Calculated properties

## ZrAuCu in I4mm, (100) surface, 3.4 Å film
HSE06 results
remark: doubtful: it includes the strain energy of another functional's geometry
surface energy: 1.75 J/m²

## MgHg2Zn2Te5 in I-4m2, (100) surface, 4.5 Å film
r²SCAN results
surface energy: 0.20 J/m²

## monoclinic YScTe₃ (010) surface in P2₁/m, slab thickness = 8.4 Å
optPBE-vdW results
remark: doubtful: it includes the strain energy of another functional's geometry
surface energy: 0.61 J/m²

## rhombohedral AlBAs₂ (112̄0) surface in R3m, slab thickness = 9.2 Å
r²SCAN results
surface energy: 0.62 J/m²